Bi4Sn4RbCs3 [Cm, No. 8] by DFT-HSE06 (remark: doubtful: it includes the strain energy of another functional's geometry) -> excess enthalpy over a mechanical mixture of P63mc CsSnBi and P63mc RbSnBi 0.710 meV atom⁻¹